Simulation summary

r2SCAN on HSE06 geometries run on β-Si₃N₄ (P6₃/m), substitutional carbon impurity at the silicon site paired with a substitutional hafnium impurity at the silicon site, charge -1, spin 1/2, about Cs symmetry, nucleus: Si with 4 N at 1.73 to 1.74 Å, 2.65 Å from the atom with the most spin, mean of 2 alike finished: ∫(ρ↑ − ρ↓) dV over the atom's Voronoi cell = 0.014 electrons
PBEsol on HSE06 geometries run on baddeleyite-type HfO₂, substitutional lutetium impurity at the hafnium site paired with the oxygen vacancy, charge 0, spin 1/2, on the O site with 3 Hf at a mean 2.08 Å, about C1 symmetry, nucleus: Lu with 6 O at 2.13 to 2.27 Å, part of the defect, 4.05 Å from the atom with the most spin finished: ∫(ρ↑ − ρ↓) dV over the atom's Voronoi cell = 0.155 electrons